crystal  space group  system  functional  remark  result
Ca$_{10}$Pt$_{7}$Si$_{3}$ (10$\bar{1}$1)  P6$_{3}$/mcm  CaPt-terminated, with Ca, PtSi, Pt, Ca and Ca beneath  r2SCAN meta-GGA  -  work function φ 3.18 eV
Nb2CP  P63/mmc  neutral C vacancy, C-rich  r2SCAN meta-GGA  -  formation energy E$_{f}$ 1.25 eV
Na$_{2}$HgO$_{2}$  I4/mmm  C-on-O substitution (C$_{O}$), growth conditions most conducive to defect formation  r2SCAN with HSE06 band edges  -  defect formation energy at the valence band maximum (q = +2) 4.63 eV; defect formation energy at the valence band maximum (q = +1) 4.91 eV; defect formation energy at the valence band maximum (q = 0) 6.28 eV; defect formation energy at the valence band maximum (q = -1) 9.32 eV
perovskite SmVO$_{3}$ (001)  -  terminated by 2 O, with O beneath  r2SCAN+U  4f moments left out  local moment on the vanadium atoms nearest the surface 1.39 μ_B